{"compound": "Cmcm TlI(010) on Cmcm InVO4(112)", "method": "r2SCAN+rVV10", "ideal work of separation (W_sep) [J/m^2]": 0.598, "shortest film–substrate distance [Å]": 2.53, "interfacial dipole shift [eV]": -1.62}
{"compound": "junction between GaSb and AlSb on a (001) InAs₀.₆₂₅Sb₀.₃₇₅ substrate", "method": "HSE06+SOC", "conduction band lineup (AlSb measured from GaSb) [eV]": 0.596, "valence band lineup (GaSb measured from AlSb) [eV]": 0.521, "computed bandgap of GaSb [eV]": 0.268, "computed bandgap of AlSb [eV]": 1.39, "experiment": "the interface of GaSb with AlSb: conduction band offset 0.5 eV (in size, superlattice, photoemission), valence band offset 0.4 eV (in size)"}
{"compound": "tetragonal Pt₂Si(101) on trigonal Ag₂F(101̄0)", "method": "r2SCAN+rVV10", "ideal work of separation (W_sep) [J/m^2]": 1.52, "shortest film–substrate distance [Å]": 2.57, "ΔΦ (Pt₂Si relative to Ag₂F) [eV]": 0.144}
{"compound": "Fm-3m MgSe(100) on Fd-3m Si(111), fit 3", "method": "r2SCAN+rVV10 with HSE06 band edges", "valence band lineup (MgSe measured from Si) [eV]": -2.11, "conduction band lineup (MgSe measured from Si) [eV]": -0.686}
{"compound": "R-3m GeSb2Te4(0001) on Fd-3m Si(111), fit 2", "method": "r2SCAN+rVV10 with HSE06 band edges", "valence band lineup (GeSb₂Te₄ measured from Si) [eV]": 0.380, "conduction band lineup (GeSb₂Te₄ measured from Si) [eV]": -0.508}
{"compound": "Fm-3m Ag(111) on P63/mmc GaSe(0001)", "method": "r2SCAN+rVV10", "shortest film–substrate distance [Å]": 2.94, "interfacial dipole shift [eV]": 0.563}
{"compound": "tetragonal TiAl₃(001)/cubic ZnSe(110) stack", "method": "r2SCAN+rVV10 with HSE06 band edges", "remark": "this method failed a lab check: a barrier's change between two metals on one substrate", "n-SBH [eV]": 0.554, "p-SBH [eV]": 1.79}
{"compound": "P6/mmm SrPd5(0001) on Fm-3m CaF2(110)", "method": "r2SCAN+rVV10", "remark": "this method failed a lab check: work of separation", "ideal work of separation (W_sep) [J/m^2]": 0.708}